{"compound": "monoclinic Zr2CoSi2", "space_group": "C2/m", "system": "uniaxial strain ∥ [100]: -2%", "method": "DFT-r2SCAN", "a-axis lattice constant [Å]": 9.720, "b-axis lattice constant [Å]": 3.905, "c [Å]": 9.420, "density [g/cm³]": 6.274, "average nearest-neighbor distance [Å]": 2.464, "shortest Si–neighbor distance in the first coordination shell [Å]": 2.255}
{"compound": "rhombohedral Pb2Sn2S3Se", "space_group": "R-3m", "system": "uniaxial strain ∥ [0001]: -3%", "method": "DFT-r2SCAN", "a-axis lattice constant [Å]": 4.248, "c [Å]": 39.97, "density [g/cm³]": 6.595, "average nearest-neighbor distance [Å]": 2.946, "shortest Se–neighbor distance in the first coordination shell [Å]": 2.994, "d_max from Se to its first coordination shell [Å]": 2.994}
{"compound": "B19 MoRh", "space_group": "Pmma", "system": "+2.4% uniaxial strain along [010]", "method": "DFT-PBEsol", "a-axis lattice constant [Å]": 4.358, "b-axis lattice constant [Å]": 2.786, "c [Å]": 4.754, "density [g/cm³]": 11.44, "average nearest-neighbor distance [Å]": 2.687, "shortest Rh–neighbor distance in the first coordination shell [Å]": 2.687}
{"compound": "monoclinic Sc2GaS", "space_group": "C2/m", "method": "DFT-r2SCAN", "a-axis lattice constant [Å]": 6.205, "b-axis lattice constant [Å]": 3.582, "c [Å]": 7.203, "density [g/cm³]": 4.152, "average nearest-neighbor distance [Å]": 2.645, "mean bond length at the Ga site for 6-fold coordination [Å]": 2.796}
{"compound": "rhombohedral ScAl3N4", "space_group": "R3m", "system": "biaxially strained by -0.75% in the (0001) plane", "method": "DFT-r2SCAN", "a-axis lattice constant [Å]": 3.142, "c [Å]": 31.58, "density [g/cm³]": 3.356, "average nearest-neighbor distance [Å]": 1.910, "shortest Al–neighbor distance in the first coordination shell [Å]": 1.886, "d_max from Al to its first coordination shell [Å]": 1.917}
{"compound": "rhombohedral Au2In3Sn", "space_group": "R3m", "method": "DFT-r2SCAN", "a-axis lattice constant [Å]": 4.662, "c [Å]": 22.99, "density [g/cm³]": 9.866, "average nearest-neighbor distance [Å]": 2.847}
{"compound": "Ti3GaC", "space_group": "Cmcm", "system": "-1.6% uniaxial strain along [001]", "method": "DFT-r2SCAN", "a-axis lattice constant [Å]": 3.142, "b-axis lattice constant [Å]": 10.72, "c [Å]": 8.267, "density [g/cm³]": 5.373, "average nearest-neighbor distance [Å]": 2.225, "shortest Ti–neighbor distance in the first coordination shell [Å]": 2.109}
{"compound": "rhombohedral NiSnO3 (nickel stannate)", "space_group": "R-3", "method": "DFT-HSE06", "a-axis lattice constant [Å]": 5.244, "c [Å]": 13.98, "density [g/cm³]": 6.743, "average nearest-neighbor distance [Å]": 2.032, "shortest Ni–neighbor distance in the first coordination shell [Å]": 2.065, "d_max from Ni to its first coordination shell [Å]": 2.145}
{"compound": "rhombohedral VFeF6", "space_group": "R-3", "system": "biaxially strained by +1% in the (0001) plane", "method": "DFT-PBEsol", "a-axis lattice constant [Å]": 5.399, "density [g/cm³]": 3.284, "average nearest-neighbor distance [Å]": 1.882, "shortest F–neighbor distance in the first coordination shell [Å]": 1.870, "d_max from F to its first coordination shell [Å]": 1.970, "lattice strain Δd/d_0 of the (0001) planes [%]": -0.235}
{"compound": "monoclinic Ga2BAlN3As", "space_group": "Pm", "method": "DFT-r2SCAN", "a-axis lattice constant [Å]": 5.248, "b-axis lattice constant [Å]": 3.234, "c [Å]": 5.592, "density [g/cm³]": 5.149, "average nearest-neighbor distance [Å]": 1.818, "angle between the a and c axes of the conventional cell [°]": 91.32}
{"compound": "orthorhombic WSi2C3", "space_group": "Imm2", "method": "DFT-r2SCAN", "a-axis lattice constant [Å]": 3.035, "b-axis lattice constant [Å]": 9.606, "c [Å]": 4.612, "density [g/cm³]": 6.818, "average nearest-neighbor distance [Å]": 1.903, "shortest Si–neighbor distance in the first coordination shell [Å]": 1.874}
{"compound": "trigonal GaInAsSb", "space_group": "P3m1", "method": "DFT-r2SCAN", "a-axis lattice constant [Å]": 4.327, "c [Å]": 21.26, "density [g/cm³]": 5.509, "average nearest-neighbor distance [Å]": 2.603}